DFT results

When grossular (Ca₃Al₂Si₃O₁₂) (gap: HSE06, wavelength: 589, thickness: 500) is calculated with r²SCAN+rVV10 with independent particles and HSE06's gap, at long wavelengths, the n(0) (IPA) is 1.71 and the long-wavelength birefringence in the independent-particle approximation is 0.000. As measured, it has a refractive index of 1.741 (garnet, red light).
When orthorhombic Cs2 Ge1 I4 [Fmm2] is calculated with HSE, the computed energy gap is 1.4 eV.
When Pd-covered Pt(111) under a strain of −2% at 180 °C is calculated with PBE, the d-band centre (εd) is -1.95 eV, the lowest exchange energy Eex with the second layer is -0.08 eV, the adsorbate–substrate stretch frequency of on-top CO is 458 cm-1 and the C–O stretch frequency of on-top CO is 2062 cm-1.
We ran PBE-D3(BJ) on SiO₂ in the Theta-1 (TON) structure at 313 K under 5.5 bar and found that its excess energy over the quartz structure is 7.45 kJ/mol per T.